According to r²SCAN, the Si-N pair (Si on Al's site and interstitial N) in Al (space group Fm-3m) (108-site supercell, 4.37 Å apart, sharing 1 host neighbour, N beside 4 Al) has a change in relaxation volume upon pair formation of 0.1 Å3, a maximum displacement d_max of the host atoms of 0.15 angstrom, a Bader charge on Si of -1.64 e, a minimum Si-Al distance of 2.71 angstrom, a displacement of Si from the ideal lattice site of 0.03 angstrom and a Bader charge on N of -2.46 e. According to r2SCAN on HSE06 geometries, the (Ge_Si–Si_i) defect complex in elemental silicon (Si) (+1 charge state, S = 1/2, symmetry close to Cs) (remark: this charge is never the stable one) has a total net spin on germanium atoms of 0.01 electrons and a total net spin on silicon atoms of 0.98 electrons. According to LC-ωPBE-D3(BJ)/SMD//B3LYP-D4, Si-H scission by H3PO4 (aq., Si(SiH3)3-H cluster for Si) (1 M etchant, +3 explicit H2O, direct reaction, no adduct formed) (remark: this method missed its lab check) has a Gibbs energy change ΔG for forming the prereaction complex from the separated reactants at 25 °C of 23.5 kJ mol⁻¹, a ΔG_TS relative to the free reactants at 25 °C (Si–O formed, Si–H broken, 2 H transferred) of 115.0 kJ mol⁻¹ and a ΔG(separated reactants → product complex) at 25 °C of -21.9 kJ mol⁻¹. At the r2SCAN+rVV10 level, polar orthorhombic (Pca21) ZrO2 with Al on 3.12% of the cation sites, Ga on 3.12% of the cation sites and compensating vacancies on 1.56% of the O sites (stress-free, one quasi-random Zr30AlGaO63 cell) shows an ECN of Al of 4.1, a mean interatomic distance from Al to its bonded neighbors of 1.846 angstrom, an ECN of Zr of 6.5, a mean interatomic distance from Zr to its bonded neighbors of 2.138 angstrom, an ECN of Ga of 5.6 and a mean interatomic distance from Ga to its bonded neighbors of 1.999 angstrom. At the HSE06 on r2SCAN geometries level, an In atom (bonded to 5 O at 2.02 to 2.30 Å) in amorphous In-Ga-Zn oxide (In:Ga:Zn = 3:1:2) (defect-free, quenched sample 1) (remark: such values missed their lab check, which had only other elements; a learned potential made the glass) shows an indium-115 quadrupolar coupling C_Q of -268 MHz. At the rev-vdW-DF2//PBE0-D3(BJ) level, the gas-phase reaction Al(CH3)2F → Al(CH3)2 + F (remark: not checked against measurements) shows a molar reaction enthalpy at 298 K of 674.9 kJ mol⁻¹. At the RPBE level, a cluster of 3 Ir atoms on the bare NiAl(110) surface (adsorbed without reacting with the surface) (remark: the same calculation in r2SCAN+rVV10 missed its lab check) shows an energy of the heaped or upright form less the flat-lying form of 1.63 eV. At the PBEsol level, Si segregated at the Σ5 (310)[001] symmetric tilt grain boundary in fcc Cu (area per solute atom of 0.81 nm²) (remark: only its sign in r2SCAN was checked against measurements) shows a Rice-Wang change in work of separation per solute atom, solute left in its as-cleaved position (negative if embrittling) of 0.04 eV. At the r²SCAN level, a Ga atom (bonded to 4 O; 3.60 Å from the defect) at an O vacancy holding one H (charge +1; as H on metal; the missing O was bonded to 2 In and 1 Ga; nearest metals Ga at 1.7 Å, In at 2.1 Å, In at 2.8 Å, Ga at 3.1 Å and Ga at 3.2 Å) in amorphous In-Ga oxide (In:Ga = 1:1) (remark: such values missed their lab check; a learned potential made the glass) shows a ⁷¹Ga quadrupolar coupling constant C_Q of -19.5 MHz and an electric-field-gradient (EFG) asymmetry η of 0.79. At the r2SCAN+rVV10//rev-vdW-DF2 level, CH3CHCHN(CH3)CH3 adsorbed on Ni/Si-terminated NiSi(111) (remark: the same calculation in rev-vdW-DF2 missed its lab check) shows an adsorbate binding energy (negative = attractive) of -2.38 eV and a formation energy relative to CH4(g), NH3(g) and H2(g) of 3.26 eV. According to transition-state theory on optB88-vdW//r2SCAN+rVV10, the reaction Ru(chd)(CO)3 → Ru(chd)(CO)2* + CO* (Ru(chd)(CO)3 = tricarbonyl(1,3-cyclohexadiene)ruthenium) at a full inhibitor layer of bis(dimethylamino)dimethylsilane (bound by SiMe2(NMe2)2 → SiC6H17N2* + ½ H2; 1.9 per nm²) on bare Ru(0001) (1.57 nm² cell, gas at 10 Pa) (remark: not checked against measurements; from a constrained structure, not a true saddle; the inhibitors move aside, over an unknown barrier; the rate leaves out the wait in a deeper state, so may be far too fast; the top may be a constrained point on the way into the layer; with estimated vibrations) has an activation energy for reaction out of the adsorbed state from the Arrhenius equation at 250 °C of 0.93 eV, a log10(k/s⁻¹) from the adsorbed state at 250 °C of 3.1, a log10 of the reverse rate constant in s⁻¹ at 250 °C of -11.8 and a log10 of the reaction probability per surface collision at 250 °C of -9.1. At the transition-state theory on rev-vdW-DF2//r2SCAN+rVV10 level, the reaction Ru(EtCp)* + H2 → RuH(EtCp)* + H* (with that H on an atom that held the fragment) on amorphous HfO2 slab with a surface OH density of 6.7 nm⁻² after a single ligand exchange between Ru(EtCp)2 and O-H* giving O-Ru(EtCp)* and HEtCp (1.19 nm² slab cell, gas phase at 10 Pa) (remark: not checked against measurements; one patch of a glass that a learned potential made; the adsorbed molecule has a nearly broken bond; the reference surface relaxed to a lower form; with estimated vibrations) shows a log10(k/s⁻¹) from the adsorbed state at 250 °C of 6.3. According to PBEsol (partly with r2SCAN force constants) + T-matrix and Boltzmann transport, the As_N defect in gallium mononitride (GaN) (1×10²⁰ defects per cm³ in the +1 charge state, 1 unpaired spin each, without phonon-carrier scattering, isotropic average) (remark: the same calculation in r2SCAN missed its lab check on dopants that give free carriers; the defect's scattering is probably a little low; leaves out scattering by the defect's spin or reorientation; rough, as its electronic state depends on the k-points; sensitive to a small gap between the defect's levels) has a reduction in lattice thermal conductivity at 300 K of 60 % and a defect contribution to the thermal resistivity at 300 K of 6.8 m K/kW. At the RPBE//rev-vdW-DF2 level, Al(CH3CH(CH2)CH3)3 adsorbed on Al-terminated θ-CuAl2(001) precovered with 2.7 CH3CH(CH2)CH3 per nm² (supercell area of 1.83 nm²) (remark: the same calculation in rev-vdW-DF2 missed its lab check on clean surfaces; the layer rearranges into a higher form than its reference, and a lower one may exist; it may split as it lands; an adsorbed state may be short-lived; the search may have missed a lower arrangement of the layer) shows a ΔE_ads relative to the clean surface (positive = weaker adsorption) of 1.80 eV. At the HSE06 on r2SCAN geometries level, a Zn atom (neighbours O at 1.88, 1.89, 1.96 and 2.26 Å; nearest metal Ga at 2.83 Å; 3.77 Å from the defect) at interstitial H (charge +1; as a hydroxyl; nearest metals Ga at 2.2 Å, Zn at 2.3 Å, Zn at 2.4 Å, In at 3.1 Å and Ga at 3.1 Å) in a-InGaZnO4 at a low density of 4.75 g/cm³ (remark: such values missed their lab check; a learned potential made the glass; includes a lasting rearrangement of the glass) shows a ⁶⁷Zn C_Q of 37.3 MHz and an electric-field-gradient (EFG) asymmetry η of 0.28. At the harmonic transition-state theory on RPBE//rev-vdW-DF2 level, the reaction Mo(CH2CHCHCH2)2* + O* → Mo(CH2CHCHCH2)(CH2CHCCH2)* + OH* on Mo(110) (remark: the barrier may be far too high, as the path may not begin at the reactant's lowest pose) shows a 200 °C forward rate constant per site at unit coverages, log10(k/s⁻¹) of -2.6, a 300 °C forward rate constant per site at unit coverages, log10(k/s⁻¹) of 0.2, a 400 °C forward rate constant per site at unit coverages, log10(k/s⁻¹) of 2.2 and a log10 of the site-normalized backward rate constant in s⁻¹ at unit coverages, 300 °C of 8.1. According to r2SCAN-D4/SMD//B3LYP-D4 with no outer waters, the aqueous conversion of [VO(C2H5NO2)(OH)2(H2O)2]⁺ (distorted octahedral, singlet, ligand bound by 1 carboxyl O, protonated at amine N) to [VO(C2H5NO2)(OH)2]⁺ (tetrahedral, singlet, ligand bound by 1 carboxyl O, protonated at amine N) (balanced by liquid water; ligand, in any protonation state: glycinate) (remark: not checked against measurements) has a change in standard Gibbs free energy at 25 °C of -1.5 kJ mol⁻¹. According to r2SCAN+rVV10//rev-vdW-DF2, chd adsorbed on Al-terminated Al3Ti(110) (chd: 1,3-cyclohexadiene) (remark: the same calculation in rev-vdW-DF2 missed its lab check) has an adsorbate binding energy (negative = attractive) of -0.78 eV and a formation energy relative to CH4(g) and H2(g) of 6.62 eV. At the HISS level, a vacancy of Ga in beta-Ga2O3 (space group C2/m) (on the Ga site with 4 O neighbours at a mean 1.84 Å, net spin 1 μB at charge -2 and 0 μB at charge -3, in a metastable form at charge -3) (remark: one charge is never the lowest (negative U); an unsure charge correction; the host also self-traps holes; from an extrapolated curve; such barriers missed their lab check, and real ones can be far lower) shows a classical activation energy for hole capture at charge -3, from the CC diagram of 0.58 eV. At the ωB97M-V//ωB97X-D3(BJ) level, the gas-phase dissociation imidazole⁺ → C3H3N2 (SMILES C1=CN=C[N]1) + H⁺ (remark: not checked against measurements) shows an energy change on dissociation at 0 K of 8.85 eV. At the r2SCAN+rVV10//rev-vdW-DF2 level, O2 adsorbed on Rh(111) precovered with 9.9 O per nm² (1.01 nm² cell) (remark: the same calculation in rev-vdW-DF2 missed its lab check on clean surfaces; the layer rearranges into a higher form than its reference, and a lower one may exist; the search may have missed a lower arrangement of the layer; the slab's lower magnetic state isn't used) shows an adsorbate binding energy (negative = attractive) of -0.30 eV. According to r2SCAN+rVV10, perovskite SrTiO3:Sn (2 Sn_Ti per 8 f.u.) (one quasi-random cell, stress-free, space group Cmc21) (remark: not checked against measurements; its symmetry isn't settled) has an ECoN(Sn) of 6, a maximum atomic displacement of Sn relative to its ideal position of 0.01 angstrom, a ⟨Ti–X⟩ bond length of 1.953 angstrom, a minimum first-shell bond length R_min of Ti of 1.866 angstrom, an ECoN(Ti) of 5.8 and a maximum atomic displacement of Ti relative to its ideal position of 0.10 angstrom. According to RPBE//r2SCAN+rVV10, the reaction H(g) → H(surface) on RuAl(110) slab, initially bare, with H surface coverage of 4.0 atoms per square nanometre (1.00 nm² supercell) (remark: r2SCAN+rVV10 missed its lab check; r2SCAN+rVV10's magnetism here may be an artefact) has a cumulative average reaction energy up to this coverage, starting from zero of -2.84 eV. At the r2SCAN+rVV10 level, Sc/Ta co-doped tetragonal Hf0.5Zr0.5O2 (P42/nmc) with 12.5% Sc and 12.5% Ta on the cation sites (stress-free, Hf12Zr12Sc4Ta4O64 SQS supercell, one configuration) shows an ECN of Sc of 6.3, a mean interatomic distance from Sc to its bonded neighbors of 2.148 angstrom, an ECN of Hf of 6.6, a mean interatomic distance from Hf to its bonded neighbors of 2.133 angstrom, an ECN of Zr of 6.5 and a mean interatomic distance from Zr to its bonded neighbors of 2.140 angstrom. At the r2SCAN+rVV10 level, wurtzite GaN with Sc on 33.3% of the cation sites, with the dopants confined to every second basal plane (stress-free, Ga32Sc16N48 cell, single domain) shows a clamped-ion e33 of -0.91 C/m², an internal-strain contribution to the piezoelectric constant e33 of 2.22 C/m² and an elastic constant C33 without internal-strain relaxation of 357 GPa. According to r2SCAN+rVV10, monoclinic (P21/c) ZrO2 with La on 12.5% of the cation sites and compensating vacancies on 3.12% of the O sites, with the dopants clustered on neighbouring sites (Zr28La4O62 supercell, zero stress) (remark: a more distorted form of the stress-free monoclinic phase is lower) has a mean Born dynamical charge of La of 4.30 e, a mean Born dynamical charge of Zr of 5.27 e and a mean Born dynamical charge of O of -2.66 e. At the transition-state theory on PBE0-D3(BJ) level, the gas-phase reaction HfH4 + H2S → HfH3(SH) + H2 (remark: not checked against measurements; the reactants first form a complex; the barrier from the reactants' complex may be much higher; at the collision or kT/h limit) shows a log10 of the pseudo-first-order rate constant in s⁻¹ at 100 Pa of co-reactant and 200 °C of 6.9, a log10 of the pseudo-first-order rate constant in s⁻¹ at 100 Pa of co-reactant and 300 °C of 6.8 and a log10 of the pseudo-first-order rate constant in s⁻¹ at 100 Pa of co-reactant and 400 °C of 6.8. At the ωB97M-V//ωB97X-D3(BJ) level, the AlF⁺ + H + 2e⁻ channel in electron ionization of gaseous AlHF (remark: not checked against measurements) shows a thermodynamic threshold (T = 0 K) of 10.98 eV. According to a collision-limit estimate on ωB97M(2)//PBE0-D3(BJ), the gas-phase reaction HfCp(OtBu)3 → HfCp(OtBu)2 + OtBu (remark: not checked against measurements) has a common logarithm of an upper bound on the high-pressure-limit rate constant in s⁻¹ at 200 °C of -32.8, a common logarithm of an upper bound on the high-pressure-limit rate constant in s⁻¹ at 300 °C of -23.5 and a common logarithm of an upper bound on the high-pressure-limit rate constant in s⁻¹ at 400 °C of -17.0. At the scalar-relativistic ωB97M-V level, an isolated neutral Cr–Hf atom pair (collision treated classically, repulsive wall only, lowest state found, as a function of relative translational energy) (remark: not checked against measurements) shows a momentum-transfer cross section at 100 eV of 3.83 Å², a momentum-transfer cross section at 300 eV of 2.52 Å², a momentum-transfer cross section at 1000 eV of 1.48 Å² and a momentum-transfer cross section at 3000 eV of 0.807 Å². According to r2SCAN ΔSCF on r2SCAN+rVV10 geometries, a C atom (bonded to 2 H, C and Al; C-C 1.54 Å, C-Al 2.02 Å) of intact adsorbed AlEt3 on amorphous Al2O3 with 7.2 OH per nm² (coverage 0.90 per nm²) (remark: not checked against measurements; one small patch, and a learned potential made the glass; the surface is metastable, as it has a lower form) has a ΔBE(C 1s) vs. C bonded to 2 H, C and Al in AlEt3(g) of -1.25 eV, an initial-state part of the C 1s shift (relative to C bonded to 2 H, C and Al in gaseous AlEt3) of -0.35 eV and a final-state (screening) part of the C 1s shift (relative to C bonded to 2 H, C and Al in gaseous AlEt3) of -0.90 eV. At the ωB97X-D3(BJ) level, the transition state of the gas-phase abstraction Ir(acac)(CO)2 + CH3 → Ir(CH3C(O)CHC(CH2)O)(CO)2 + CH4 (doublet path; acac: acetylacetonate) shows a magnitude of the imaginary wavenumber of 1628 1/cm, a Hirshfeld group charge Q of the atoms originating from the first reactant of -0.03 e and a total spin population on the atoms of the first reactant of 0.45.